C16H12Cl2O4 (P-1) by r2SCAN+rVV10 → electron density-of-states effective mass 7.9 m0, NC (300 K) 5.5e+20 per cm³, energy difference between the first and second conduction bands 0.01 eV, mh* 13 m0, mh* (DOS) 7.4 m0, effective valence band density of states (300 K) 5e+20 per cm³
Cs3PO3F2 (Fmm2) by r2SCAN → electron density-of-states effective mass 0.45 m0, NC (300 K) 7.6e+18 per cm³, energy difference between the first and second conduction bands 1.01 eV, mh* 8.3 m0, mh* (DOS) 8.7 m0, effective valence band density of states (300 K) 6.4e+20 per cm³
K₆CaI₈ (Fm-3m) by r2SCAN+rVV10 → electron density-of-states effective mass 0.35 m0, NC (300 K) 5.1e+18 per cm³, energy difference between the first and second conduction bands 0.28 eV, mh* 3.3 m0, mh* (DOS) 6.0 m0, effective valence band density of states (300 K) 3.7e+20 per cm³
Ce₃Sb₂N₂ (C2/m) by r2SCAN → electron density-of-states effective mass 7.0 m0, NC (300 K) 4.6e+20 per cm³, energy difference between the first and second conduction bands 0.01 eV, mh* 1.1 m0, mh* (DOS) 1.9 m0, effective valence band density of states (300 K) 6.6e+19 per cm³
NaPbCrF₆ (P-31c) by r2SCAN+U → electron density-of-states effective mass 4.3 m0, NC (300 K) 2.2e+20 per cm³, energy separation to the next conduction band of the same spin 0.07 eV, separation between the spin-up and spin-down conduction band minima 0.81 eV, mh* 3.2 m0, mh* (DOS) 3.0 m0
RbNa2AlF6 (P21/c) by r2SCAN → electron density-of-states effective mass 0.55 m0, NC (300 K) 1e+19 per cm³, energy difference between the first and second conduction bands 1.91 eV, mh* 17 m0, mh* (DOS) 17 m0, effective valence band density of states (300 K) 1.7e+21 per cm³
Ba2BiSbS5 (Cmc21) by r2SCAN+rVV10 → electron density-of-states effective mass 0.60 m0, NC (300 K) 1.2e+19 per cm³, energy difference between the first and second conduction bands 0.16 eV, mh* 0.74 m0, mh* (DOS) 1.7 m0, effective valence band density of states (300 K) 5.8e+19 per cm³
Rb₆CaBr₈ (R-3) by r2SCAN+rVV10 → electron density-of-states effective mass 0.40 m0, NC (300 K) 6.2e+18 per cm³, energy difference between the first and second conduction bands 1.13 eV, mh* 15 m0, mh* (DOS) 21 m0, effective valence band density of states (300 K) 2.4e+21 per cm³
Rb₃Nb₆SBr₁₇ (C2/c) by r2SCAN+rVV10 → electron density-of-states effective mass 6.5 m0, NC (300 K) 4.2e+20 per cm³, energy difference between the first and second conduction bands 0.00 eV, mh* 1.7 m0, mh* (DOS) 3.1 m0, effective valence band density of states (300 K) 1.4e+20 per cm³
NaTl₂PaSe₄ (P2/m) by r2SCAN+rVV10 → electron density-of-states effective mass 5.8 m0, NC (300 K) 3.5e+20 per cm³, energy difference between the first and second conduction bands 0.07 eV, mh* 0.73 m0, mh* (DOS) 0.96 m0, effective valence band density of states (300 K) 2.3e+19 per cm³
KLiTiTe₃ (P2₁/m) by r2SCAN+rVV10 → electron density-of-states effective mass 1.7 m0, NC (300 K) 5.6e+19 per cm³, energy difference between the first and second conduction bands 0.09 eV, mh* 0.26 m0, mh* (DOS) 1.2 m0, effective valence band density of states (300 K) 3.4e+19 per cm³
NaAu₃HfTe₄ (P-43m) by r2SCAN+rVV10 → electron density-of-states effective mass 0.15 m0, NC (300 K) 1.5e+18 per cm³, energy difference between the first and second conduction bands 1.01 eV, mh* 0.49 m0, mh* (DOS) 1.0 m0, effective valence band density of states (300 K) 2.6e+19 per cm³
Ni5GeO4(BO3)2 (Pmc21) by r2SCAN+U → electron density-of-states effective mass 0.42 m0, NC (300 K) 6.8e+18 per cm³, energy separation to the next conduction band of the same spin 0.68 eV, separation between the spin-up and spin-down conduction band minima 0.04 eV, mh* 3.2 m0, mh* (DOS) 5.5 m0
NiNbO₄ (P2/c) by r2SCAN+U → electron density-of-states effective mass 1.7 m0, NC (300 K) 5.3e+19 per cm³, energy separation to the next conduction band of the same spin 0.38 eV, separation between the spin-up and spin-down conduction band minima 1.80 eV, mh* 2.5 m0, mh* (DOS) 2.5 m0
NaEuCr₂O₈ (I-4m2) by r2SCAN → electron density-of-states effective mass 23 m0, NC (300 K) 2.7e+21 per cm³, energy separation to the next conduction band of the same spin 1.81 eV, mh* 30 m0, mh* (DOS) 23 m0, effective valence band density of states (300 K) 2.8e+21 per cm³
Rb₃Pa₂UAs₆ (C2/m) by r2SCAN+rVV10 → electron density-of-states effective mass 12 m0, NC (300 K) 1e+21 per cm³, energy separation to the next conduction band of the same spin 0.00 eV, separation between the spin-up and spin-down conduction band minima 0.42 eV, mh* 2.1 m0, mh* (DOS) 4.3 m0
P₃TeO₉ (Cc) by r2SCAN → electron density-of-states effective mass 13 m0, NC (300 K) 1.2e+21 per cm³, energy separation to the next conduction band of the same spin 0.00 eV, separation between the spin-up and spin-down conduction band minima 1.57 eV, mh* 26 m0, mh* (DOS) 16 m0
Cm₂GeCl₂ (P-3m1) by r2SCAN+rVV10 → electron density-of-states effective mass 0.68 m0, NC (300 K) 1.4e+19 per cm³, energy separation to the next conduction band of the same spin 0.14 eV, mh* 1.3 m0, mh* (DOS) 2.6 m0, effective valence band density of states (300 K) 1.1e+20 per cm³
Ca4Cu3Zn2P5 (P63/mmc) by r2SCAN → electron density-of-states effective mass 2.0 m0, NC (300 K) 7.1e+19 per cm³, energy difference between the first and second conduction bands 0.00 eV, mh* 0.27 m0, mh* (DOS) 0.65 m0, effective valence band density of states (300 K) 1.3e+19 per cm³
AgCrZrS₄ (Cm) by r2SCAN → electron density-of-states effective mass 2.4 m0, NC (300 K) 9.1e+19 per cm³, energy separation to the next conduction band of the same spin 0.01 eV, mh* 0.72 m0, mh* (DOS) 0.96 m0, effective valence band density of states (300 K) 2.4e+19 per cm³
Y₂Ru₂O₇ pyrochlore by r2SCAN → electron density-of-states effective mass 1.2 m0, NC (300 K) 3.3e+19 per cm³, energy separation to the next conduction band of the same spin 0.26 eV, mh* 2.1 m0, mh* (DOS) 2.0 m0, effective valence band density of states (300 K) 7e+19 per cm³
MoN2F4 (P-1) by r2SCAN+U+rVV10 → electron density-of-states effective mass 28 m0, NC (300 K) 3.7e+21 per cm³, energy separation to the next conduction band of the same spin 0.00 eV, mh* (DOS) 22 m0, effective valence band density of states (300 K) 2.6e+21 per cm³, spacing between the uppermost valence band and the next one of like spin 0.00 eV
KNaCa₂Cl₆ (R3) by r2SCAN+rVV10 → electron density-of-states effective mass 0.46 m0, NC (300 K) 7.7e+18 per cm³, energy difference between the first and second conduction bands 0.60 eV, mh* 7.6 m0, mh* (DOS) 12 m0, effective valence band density of states (300 K) 9.9e+20 per cm³
Ba₃CePu₂O₉ (P-3m1) by r2SCAN → electron density-of-states effective mass 37 m0, NC (300 K) 5.8e+21 per cm³, energy separation to the next conduction band of the same spin 0.24 eV, mh* (DOS) 33 m0, effective valence band density of states (300 K) 4.8e+21 per cm³, spacing between the uppermost valence band and the next one of like spin 0.26 eV
Sr₂BiGaO₆ (P2₁/c) by r2SCAN → electron density-of-states effective mass 0.59 m0, NC (300 K) 1.1e+19 per cm³, energy difference between the first and second conduction bands 1.96 eV, mh* 2.1 m0, mh* (DOS) 3.8 m0, effective valence band density of states (300 K) 1.8e+20 per cm³
Na₄SeO₅ (I4) by r2SCAN → electron density-of-states effective mass 0.58 m0, NC (300 K) 1.1e+19 per cm³, energy difference between the first and second conduction bands 4.22 eV, mh* 21 m0, mh* (DOS) 26 m0, effective valence band density of states (300 K) 3.3e+21 per cm³
AgVBr₆ (R-3) by r2SCAN+rVV10 → electron density-of-states effective mass 2.2 m0, NC (300 K) 8.1e+19 per cm³, energy difference between the first and second conduction bands 0.12 eV, mh* 1.5 m0, mh* (DOS) 5.1 m0, effective valence band density of states (300 K) 2.9e+20 per cm³
Sm₂US₅ (Pnma) by r2SCAN → electron density-of-states effective mass 0.51 m0, NC (300 K) 9.1e+18 per cm³, energy separation to the next conduction band of the same spin 0.13 eV, separation between the spin-up and spin-down conduction band minima 0.36 eV, mh* 2.8 m0, mh* (DOS) 2.5 m0
BaCaMgSb₂ (Cmc2₁) by r2SCAN+rVV10 → electron density-of-states effective mass 0.42 m0, NC (300 K) 6.9e+18 per cm³, energy difference between the first and second conduction bands 1.26 eV, mh* 0.35 m0, mh* (DOS) 0.46 m0, effective valence band density of states (300 K) 7.8e+18 per cm³
SnVSbO₆ (P4₂nm) by r2SCAN+U → electron density-of-states effective mass 0.35 m0, NC (300 K) 5.2e+18 per cm³, energy separation to the next conduction band of the same spin 0.30 eV, mh* 10 m0, mh* (DOS) 11 m0, effective valence band density of states (300 K) 9.5e+20 per cm³
SrC₂ (Immm) by r2SCAN → electron density-of-states effective mass 0.81 m0, NC (300 K) 1.8e+19 per cm³, energy difference between the first and second conduction bands 1.13 eV, mh* 1.3 m0, mh* (DOS) 3.7 m0, effective valence band density of states (300 K) 1.8e+20 per cm³
Ca₇V₃N₉ (P2₁/m) by r2SCAN → electron density-of-states effective mass 1.5 m0, NC (300 K) 4.4e+19 per cm³, energy difference between the first and second conduction bands 0.27 eV, mh* 3.1 m0, mh* (DOS) 5.3 m0, effective valence band density of states (300 K) 3.1e+20 per cm³